Calculated properties

β-Si3N4(0001) surface with 6.0 NH2 groups and 6.0 NH groups per nm², etch step (*N)2(*NH)SiCl + HF(g) + H2O(g) → (*N)2SiClF···*NH2 + H2O(g) (HF adding across the Si-N back bond (to *NH), with H2O as the proton's relay), 1.50 nm² cell by HSE06-D3(BJ)//r2SCAN+rVV10 with a ωB97M-V cluster correction (remark: not checked against measurements; includes a rearrangement after desorption; other bonds change too) -> desorption energy of the gaseous product -1.12 eV
vapor-phase ligand metathesis of SnCl4 with BBr3 giving SnBrCl3 and BBr2Cl by r2SCAN-D4//ωB97X-D3(BJ) (remark: not checked against measurements) -> reaction enthalpy at 298 K -25.2 kJ/mol
m-HfO2, Y–Mg complex (Y(Hf)–Mg(Hf)), in its lowest form at each charge by DD-r2SCAN (remark: not checked against measurements) -> lowest principal value of the elastic dipole (positive if it expands the crystal) (charge -1, Fermi level at the valence band top) 0.8 eV, middle principal value of the elastic dipole (positive if it expands the crystal) (charge -1, Fermi level at the valence band top) 8.0 eV, highest principal value of the elastic dipole (positive if it expands the crystal) (charge -1, Fermi level at the valence band top) 18.9 eV
non-crystalline In–Ga–Zn oxide with [In]:[Ga]:[Zn] = 3:1:1, O atom (bonded to 3 In; 3.49 Å from the defect) at an O vacancy holding one H (charge -1; as H on metal; the missing O was bonded to 4 In; nearest metals In at 2.2 Å, In at 2.3 Å, In at 2.5 Å, In at 2.6 Å and Ga at 3.5 Å) by r2SCAN (remark: such values missed their lab check; a learned potential made the glass; it may ionize in a larger cell; metals trap two of the electrons, and in HSE06 such forms are almost never as stable as charge +1) -> quadrupole coupling C_Q of ¹⁷O 5.64 MHz, field-gradient asymmetry η 0.46
InAl3P4 (P-43m, cubic), Si-for-P substitution (Si(P)), an ordered alloy by r2SCAN (remark: the spin is unsure) -> unpaired electrons (charge 0) 1, unpaired electrons (charge -1) 0.0, local moment on the Si atom (charge 0, in its PAW sphere) 0.15 μB
second intermediate in the aqueous cleavage of the Si-N bond of Si(SiH3)2(NH2)-NHSiH3 (a cluster model of silicon-rich nitride) by OH⁻, 3 further explicit waters, etchant at 1 mol/L, associative path; at this point: adduct by ωB97M-V/SMD//B3LYP-D4 -> Si-N Wiberg bond order (bond to the leaving group) 0.76, intrinsic atomic orbital charge on the central Si 1.11 e, intrinsic atomic orbital charge on the leaving N -1.17 e, Si-O Wiberg bond order (new bond) 0.75
Si2N2O (Cmc21), Bi on Si's site, charge -2, spin 1/2, about C1 symmetry, nucleus: O with 2 Si at 1.61 to 1.66 Å, 5.27 Å from the atom with the most spin by HSE06 (remark: this charge is never the stable one) -> principal ¹⁷O hyperfine value (smallest in size) -3.69 MHz, principal ¹⁷O hyperfine value (middle in size) -3.79 MHz, principal ¹⁷O hyperfine value (largest in size) -7.04 MHz, core-polarization part of the isotropic ¹⁷O hyperfine coupling 0.77 MHz
amorphous indium-zinc oxide (2:1 In:Zn), In atom (with a share of the trapped electrons; neighbours O at 2.20, 2.20, 2.25 and 2.30 Å; nearest metal Zn at 2.60 Å; 1.84 Å from the defect) at an O vacancy (charge 0; the missing O was bonded to 1 In and 2 Zn; nearest metals Zn at 1.7 Å, In at 1.8 Å, Zn at 2.4 Å, In at 3.5 Å and In at 3.5 Å) by r2SCAN (remark: such values missed their lab check, which had only other elements; a learned potential made the glass; includes a lasting rearrangement of the glass) -> quadrupole coupling C_Q of ¹¹⁵In -240 MHz, field-gradient asymmetry η 0.79
the reaction AlH(CH3)2* → Al(CH3)2* + H* on Al-terminated γ-TiAl(110) precovered with 3.7 CH3CH(CH3)O per nm², 1.37 nm² cell by optB88-vdW//rev-vdW-DF2 (remark: the same calculation in rev-vdW-DF2 missed its lab check on clean surfaces' barriers; an adsorbed state may be short-lived; the layer rearranges into a higher form than its reference, and a lower one may exist; the search may have missed a lower arrangement of the layer; the barrier may be far too high, as the top wasn't joined to the reactant; no saddle, as the path falls straight to the products; further bonds break past the saddle) -> energy of the proposed path's top above the adsorbed reactant 0.72 eV
gaseous Co(acac)(CO), name: (acetylacetonato)(carbonyl)cobalt by ωB97M-V//ωB97X-D3(BJ) -> Co 3d share of the orbital emptied by vertical ionization 94 %, root-mean-square radius of the orbital emptied by vertical ionization 1.0 Å
clean wz-ZnO(10-10) surface, ordered monolayer of the sulfonic acid C8H18O3S (R-SO3H → RSO3* + H*, R = octyl, H* on a surface anion), 3.98 molecules per nm², 2 per cell by r2SCAN+rVV10 on rev-vdW-DF2 geometries (remark: this kind of calculation missed its lab check; such changes were mostly too negative) -> change in work function on coating (the step in the vacuum level, with no band bending) -0.02 eV
rhombohedral perovskite LaAlO3, O vacancy defect (Vac(O)), net spin 1 μB at charge +1 and 0 μB at charge 0 by HISS + one-dimensional multiphonon theory with HSE06 coupling (remark: such values missed their lab check badly, and real capture can be far faster) -> direct multiphonon capture cross-section at 300 K (electron capture at charge +1) 2.5e-14 cm²
bare Nb(110), ordered monolayer of the phosphonic acid C12H27O3P (R-PO(OH)2 → RPO3H* + ½ H2, R = dodecyl), 3.72 molecules per nm², 2 per cell by rev-vdW-DF2 -> number of gauche bonds in the tails 0 per cell, mean number of bonds to the surface 3 per molecule, mean bond length from the molecule's O to the surface's Nb 2.26 Å
amorphous phase of Ga2O3, one Ne atom, at one cell's bottleneck, in a ring of 6 Ga and 6 O atoms, centred 0.73 Å from the nearest atom of the undisturbed glass, closest contact Ne to Ga 2.31 Å by r2SCAN on r2SCAN+rVV10 geometries (remark: not checked against measurements; a learned potential made the glass; bonds of the glass change; the barrier is only a lower bound for its path; one of the path's saddles is unconfirmed, so the barrier may be too low; a lower path may be missing) -> barrier to permeation (highest point of the easiest path through the glass, relative to the free gas) 3.05 eV, barrier to diffusion (highest point of the easiest path through the glass, relative to the lowest site) 2.79 eV
alpha-Al2O3, F–C complex (F(O)–C(Al)), charge +3, spin 1/2, about C1 symmetry, nucleus: Al with 6 O at 1.83 to 2.00 Å, 1.88 Å from the atom with the most spin by HSE06 (remark: the sign means little, as η is near 1) -> quadrupole coupling eQVzz/h of ²⁷Al 2.35 MHz, field-gradient asymmetry η 0.98
quartz (SiO2) (P3221, trigonal), P–C complex (P(Si)–C(O)), net spin 0 μB at charge +3 and 1 μB at charge +2 by DD-r2SCAN (remark: one charge is never the lowest (negative U); the pair isn't bound at some charges; an unsure charge correction; such values missed their lab check) -> vertical emission energy if radiative (electron capture at charge +3) 4.67 eV, vertical photoionization energy (electron release from charge +2) 9.75 eV, vertical emission energy if radiative (hole capture at charge +2) 0.83 eV, vertical photoionization energy (hole release from charge +3) 5.91 eV
a (001) superlattice of perovskite BaTiO3 and BaSnO3, 3 and 1 cation planes in turn, stress-free, space group Amm2, pseudocubic axes a ≤ b by PBEsol (remark: not checked against measurements) -> lattice constant a 4.057 Å, lattice constant b 4.057 Å, lattice constant c 3.979 Å, volume per formula unit 65.48 Å³, mean bond angle at the anions that join octahedra 173.4 degrees, largest deviation of a cell angle from 90° 0.3 degrees
Cr_1 on Hf(0001) by transition-state theory on r2SCAN+rVV10 with PBEsol's prefactor (remark: this method missed its lab check on barriers; the slab's magnetism may be an artefact; only a scale, as the barrier is under 3 kT) -> rate per path of hopping in the easiest direction (25 °C) 2.4e+11 s⁻¹, rate per path of hopping in the easiest direction (100 °C) 3.6e+11 s⁻¹, rate per path of hopping in the easiest direction (250 °C) 5.8e+11 s⁻¹, rate per path of hopping in the easiest direction (400 °C) 7.5e+11 s⁻¹
reaction RuO4* → RuO3* + O* on Ru/Si-terminated CsCl-type RuSi(110) precovered with 6.2 Cl per nm², 0.97 nm² cell by harmonic transition-state theory on optB88-vdW//rev-vdW-DF2 (remark: the same calculation in rev-vdW-DF2 missed its lab check on clean surfaces' barriers; the saddle has no imaginary mode on a rigid slab; the surface itself rearranges; the layer rearranges into a higher form than its reference, and a lower one may exist; the search may have missed a lower arrangement of the layer; may be too fast, as any rise to the separated fragments isn't counted) -> log10 of the reaction probability per collision from the gas (300 °C, if the layer doesn't block it) 0.0
amorphous gallium-zinc oxide (5:1 Ga:Zn), O atom (neighbours Ga at 1.89 Å (which has 5 O), Ga at 1.90 Å (5 O), Zn at 1.90 Å (5 O)), defect-free, quenched sample 2, 1 eV broadening, energy scale calibrated to ZnO's measured peak by LAK with a full core hole on r2SCAN geometries (remark: such values missed their lab check; a learned potential made the glass) -> onset of the O K-edge absorption (where the cross-section reaches 0.25 Mb) 532.04 eV, centroid of the O K-edge absorption (over 528 to 548 eV) 539.16 eV, peak energy of the O K-edge absorption (1st of 3 peaks) 534.1 eV, peak energy of the O K-edge absorption (2nd of 3 peaks) 537.0 eV, peak energy of the O K-edge absorption (3rd of 3 peaks) 541.1 eV
elementary step HCl* → Cl* + H* on the Al-terminated Al3Ta(110) surface bearing 8.6 pre-adsorbed Cl per nm², 1.4 nm² cell by harmonic transition-state theory on RPBE//rev-vdW-DF2 (remark: the surface itself rearranges; the layer has a lower arrangement that the search missed; may include a further rebuilding of the surface) -> log10 of the forward rate constant in s⁻¹ (200 °C) -0.1, log10 of the forward rate constant in s⁻¹ (300 °C) 2.0, log10 of the forward rate constant in s⁻¹ (400 °C) 3.5
substitutional N on the O site near the a-SiO2/a-InGaZnO4 interface, model 2, 1.5 Å into the amorphous InGaZnO4 from interface 1 by TASK (remark: one site in one model; the glass itself may hold the carrier; the defect moves or rebonds away from this site; an unsure charge correction; the same calculation in HSE06 missed its lab check) -> transition level above valence band of amorphous InGaZnO4 (+4/0) 0.94 eV
non-crystalline In–Ga–Zn oxide with [In]:[Ga]:[Zn] = 10:1:1, In atom (bonded to 5 O and 1 H; to 6 O without the defect; 2.10 Å from the defect) at an O vacancy holding two H (charge +2; as one H on metal and a hydroxyl; the missing O was bonded to 3 In and 1 Ga; nearest metals Ga at 1.8 Å, In at 2.2 Å, In at 2.5 Å, In at 2.8 Å and In at 3.6 Å) by r2SCAN (remark: not checked against measurements; a learned potential made the glass; includes a lasting rearrangement of the glass; without the cell's charged background, about 0.2 eV higher per unit of positive charge; with the core hole its sign may differ) -> initial-state In 1s binding-energy shift (relative to its element's mean in the defect-free film) 0.26 eV, initial-state In 1s binding-energy shift (relative to the same atom without the defect) 0.48 eV
the transition state of the gas-phase ligand exchange GeH4 + Al(N(CH3)2)3 → GeH3N(CH3)2 + AlH(N(CH3)2)2, singlet path by ωB97X-D3(BJ) -> Al-H distance (forming bond) 1.76 Å, Al-H Mayer bond order (forming bond) 0.46